First-principles data

K2Fe2Br7 in P-1 by DFT-HSE06 -> sizes of the largest moments within atomic spheres (Fe) 3.92 μB, sizes of the largest moments within atomic spheres (Br) 0.15 μB
Tl$_{2}$Ni(SeO$_{3}$)$_{2}$ in #12 by DFT-HSE06 -> sizes of the largest moments within atomic spheres (Ni) 1.68 μB
LaCe2O4I in P4/mmm by DFT-HSE06 -> sizes of the largest moments within atomic spheres (Ce) 0.92 μB
potassium lithium scandium fluoride K$_{3}$Li$_{2}$ScF$_{9}$ in #164 by DFT-HSE06 -> sizes of the largest moments within atomic spheres (F) 0.34 μB
Ca$_{6}$Tc$_{2}$N$_{6}$H in #148 by DFT-HSE06 -> sizes of the largest moments within atomic spheres (Tc) 0.27 μB
thallium strontium iron bromide TlSrFe$_{2}$Br$_{8}$ in #1 by DFT-HSE06 -> sizes of the largest moments within atomic spheres (Fe) 3.91 μB, sizes of the largest moments within atomic spheres (Br) 0.17 μB
MnGa$_{2}$AsO$_{8}$ in #65 by DFT-HSE06 -> sizes of the largest moments within atomic spheres (Mn) 2.71 μB, sizes of the largest moments within atomic spheres (O) 0.56 μB
sodium cadmium fluoride Na$_{6}$CdF$_{12}$ in #148 by DFT-HSE06 -> sizes of the largest moments within atomic spheres (F) 0.50 μB, sizes of the largest moments within atomic spheres (Cd) 0.21 μB
rubidium lithium mercury fluoride Rb$_{2}$LiHg$_{3}$F$_{12}$ in #148 by DFT-HSE06 -> sizes of the largest moments within atomic spheres (Hg) 0.35 μB, sizes of the largest moments within atomic spheres (F) 0.18 μB
copper magnesium indium sulfide CuMgIn$_{4}$S$_{8}$ in #160 by DFT-HSE06 -> sizes of the largest moments within atomic spheres (Cu) 0.51 μB, sizes of the largest moments within atomic spheres (S) 0.12 μB
CoAlF5 in Immm by DFT-HSE06 -> sizes of the largest moments within atomic spheres (Co) 2.62 μB
La6AsO12 in R-3 by DFT-HSE06 -> sizes of the largest moments within atomic spheres (O) 0.23 μB
francium copper fluoride Fr$_{2}$CuF$_{8}$ in #139 by DFT-HSE06 -> sizes of the largest moments within atomic spheres (Cu) 0.54 μB, sizes of the largest moments within atomic spheres (F) 0.20 μB
yttrium monochloride in #166 by DFT-HSE06 -> sizes of the largest moments within atomic spheres (Y) 0.15 μB
La$_{6}$IO$_{12}$ in #148 by DFT-HSE06 -> sizes of the largest moments within atomic spheres (O) 0.12 μB
lanthanum rhodium oxide La$_{2}$Rh$_{2}$O$_{7}$ in #227 by DFT-HSE06 -> sizes of the largest moments within atomic spheres (Rh) 0.65 μB
potassium magnesium manganese bromide KMgMnBr$_{6}$ in #163 by DFT-HSE06 -> sizes of the largest moments within atomic spheres (Mn) 4.19 μB
rubidium barium cerium oxide Rb$_{3}$Ba$_{2}$CeO$_{6}$ in #12 by DFT-HSE06 -> sizes of the largest moments within atomic spheres (O) 0.44 μB
BaRhO3 in R-3m by DFT-HSE06 -> sizes of the largest moments within atomic spheres (Rh) 0.66 μB, sizes of the largest moments within atomic spheres (O) 0.19 μB
Ti$_{3}$P$_{2}$S$_{8}$ in #164 by DFT-HSE06 -> sizes of the largest moments within atomic spheres (Ti) 0.80 μB
sodium copper fluoride NaCu$_{4}$F$_{8}$ in #12 by DFT-HSE06 -> sizes of the largest moments within atomic spheres (Cu) 0.68 μB
rubidium lithium palladium bromide Rb$_{2}$LiPdBr$_{6}$ in #166 by DFT-HSE06 -> sizes of the largest moments within atomic spheres (Pd) 0.57 μB
KCd2F6 in P-31m by DFT-HSE06 -> sizes of the largest moments within atomic spheres (F) 0.21 μB, sizes of the largest moments within atomic spheres (Cd) 0.11 μB
lithium copper protactinium telluride Li$_{2}$Cu$_{2}$PaTe$_{4}$ in #12 by DFT-HSE06 -> sizes of the largest moments within atomic spheres (Pa) 0.99 μB